DFT results

| crystal | space group | system | functional | remark | substitution energy [eV] |
|---|---|---|---|---|---|
| tetragonal MnFePd$_3$Ni$_3$ | No. 99 | Mn-site Ag (Ag$_{Mn}$), 1 in 4 | DFT-LDA | doubtful: it includes the strain energy of another functional's geometry | 0.34 |
| cubic Ba$_2$CuPoO$_6$ | No. 225 | Po-site P (P$_{Po}$), 1 in 4 | BLYP | doubtful: it includes the strain energy of another functional's geometry | -3.90 |
| tetragonal SrCuSi$_3$ | No. 107 | Si-site As (As$_{Si}$) (5-fold site), 1 in 27 | r2SCAN+D3(BJ)-ATM | - | -0.05 |
| triclinic PbSnSTe | No. 2 | Te-site As (As$_{Te}$) (next to 4 Pb and 2 Sn), 1 in 8 | HSE | doubtful: it includes the strain energy of another functional's geometry | 0.92 |